Compound  Symmetry  System  Theory  Remark  Result
trigonal HgSbP  P3m1  -  PET-OMAD-S (machine-learned potential)  -  c44 18.95 GPa; Poisson's ratio νH in the Hill approximation 0.351; longitudinal acoustic velocity (polycrystalline average) 2.715 km s⁻¹; transverse wave speed cT in a polycrystalline solid 1.302 km s⁻¹; θD^el 152.9 K
tetragonal palladium silicide  I4/mmm  -  vdW-DF2  -  density of states within about 0.2 eV of the Fermi energy 0.454 states/eV per atom; mean Fermi speed 6.460 10⁵ m/s; Hill-averaged shear modulus GH 25.39 GPa; VRH-averaged elastic modulus E 70.71 GPa; Poisson's ratio νH in the Hill approximation 0.392; longitudinal acoustic velocity (polycrystalline average) 4.125 km s⁻¹
RbKZn2P2  P-3m1  -  PET-OMat-S (machine-learned potential)  -  c44 14.16 GPa; Poisson's ratio νH in the Hill approximation 0.225; longitudinal acoustic velocity (polycrystalline average) 4.497 km s⁻¹; transverse wave speed cT in a polycrystalline solid 2.679 km s⁻¹; θD^el 298.0 K
triclinic ZnCd2Al2Se6  P1  -  DFT-PBEsol  -  ΔEf -0.68 eV/atom
tetragonal Na2MnSnS4  I-4  +3% (001) biaxial strain  DFT-PBEsol  doubtful: it relaxed to a cell whose proportions differ from the given one's by over 8%  highest Γ-point phonon frequency of the simulation cell 339.7 1/cm; highest spin magnetic moment among all atomic sites 4.055 μB; strain energy 2.679 meV/atom; mean in-plane normal stress in the tension-positive convention 0.657 GPa
Y3InN  Pm-3m  +2.25% biaxial strain in the (001) plane  AM05  -  average volume per atom 22.5 Å³ per atom
monoclinic Li2TlInI4  P2/m  -  DFT-r2SCAN  -  mean distance d_avg of the 6 nearest atoms from the Li site 3.073 Å
BaSiP2O8  C2/m  -3% uniaxial strain along [010], other dimensions held  B3LYP  -  calculated energy band gap 7.76 eV